DFT results

ZrTi2TaN4 [P2/m] | r2SCAN+rVV10 (remark: doubtful: it includes the strain energy of another functional's geometry) | ΔHf -1.78 eV atom⁻¹
Zn3Si5 [R-3m] | DFT-r2SCAN | ΔHf 0.48 eV atom⁻¹
AlHCl [I4/mmm] | WC | ΔHf -0.22 eV atom⁻¹
Ti8In [I4/mmm] | DFT-r2SCAN | ΔHf -0.07 eV atom⁻¹
In2Ga3As3P2 [R3m] | N12 | ΔHf -0.26 eV atom⁻¹
Rb2K3AuO2Te [Pmm2] | SevenNet-0 (machine-learned potential) | ΔHf -1.09 eV atom⁻¹
In3GaTe4I4 [P1] | optB86b-vdW (remark: doubtful: it includes the strain energy of another functional's geometry) | ΔHf -0.53 eV atom⁻¹
InB4P5 [R3m] | TM | ΔHf -0.18 eV atom⁻¹
TaCu2Al3 [P4/mmm] | PET-OMat-S (machine-learned potential) | ΔHf -0.20 eV atom⁻¹
Rb2TeBrCl5 [Cm] | rev-vdW-DF2 (remark: doubtful: it includes the strain energy of another functional's geometry) | ΔHf -1.43 eV atom⁻¹
SrSnHgO2Br2 [Cm] | PBEsol+D3(BJ) (remark: doubtful: it includes the strain energy of another functional's geometry) | ΔHf -1.61 eV atom⁻¹
ZnSc2ZrN4 [I-4] | DFT-HSE06 | ΔHf -1.34 eV atom⁻¹
CaAg4Sb2 [R-3m] | DFT-HSE06 | ΔHf -0.35 eV atom⁻¹
Na7LiO4 [P-43m] | DFT (LDA) | ΔHf -1.49 eV atom⁻¹
KCl2F [P4/mmm] | DFT (LDA) | ΔHf -1.61 eV atom⁻¹
TaAl2 [P4/mmm] | RPA@r2SCAN | ΔHf 0.03 eV atom⁻¹
Sc3Pt2Ga [P4/mmm] | MACE-MPA-0 (machine-learned potential) | ΔHf -1.03 eV atom⁻¹
Sr3GeO5 [P-43m] | rVV10 | ΔHf -2.68 eV atom⁻¹
CaPdGeSi2 [I4mm] | mBEEF | ΔHf -0.49 eV atom⁻¹
PdNiSn4 [P4/mmm] | WC | ΔHf -0.33 eV atom⁻¹
Cd5ZnS4Se2 [Pmm2] | SevenNet-0 (machine-learned potential) | ΔHf -0.65 eV atom⁻¹
Zn2Al [C2/m] | rVV10 (remark: doubtful: it includes the strain energy of another functional's geometry) | ΔHf 0.04 eV atom⁻¹
Pb5Se4Te [R-3m] | PET-MAD-S 1.6 (machine-learned potential) | ΔHf -0.65 eV atom⁻¹
Ba2CaPbTe4 [P2/m] | SevenNet-l3i5 (machine-learned potential) | ΔHf -1.43 eV atom⁻¹